harmonic transition-state theory on r²SCAN+rVV10//rev-vdW-DF2 gives the reaction of adsorbed CH with adsorbed O to form adsorbed OH and adsorbed C on Ru(10-11) (remark: the same calculation in rev-vdW-DF2 missed its lab check on barriers) a log10 of the forward rate constant in s⁻¹ (200 °C, per site at unit coverages) of -6.1, a log10 of the forward rate constant in s⁻¹ (300 °C, per site at unit coverages) of -2.7, a log10 of the forward rate constant in s⁻¹ (400 °C, per site at unit coverages) of -0.3 and a log10 of the backward rate constant in s⁻¹ (300 °C, per site at unit coverages) of 0.5.

harmonic transition-state theory on RPBE//rev-vdW-DF2 gives the reaction Mo(PhEt)* → Mo* + PhEt* on Mo(111) (PhEt: ethylbenzene) (remark: no saddle, as the path falls straight to the products) a log10 of the forward rate constant in s⁻¹ (200 °C) of -0.2, a log10 of the forward rate constant in s⁻¹ (300 °C) of 1.9, a log10 of the forward rate constant in s⁻¹ (400 °C) of 3.3 and a log10 of the backward rate constant in s⁻¹ (300 °C, per site at unit coverages) of 11.0.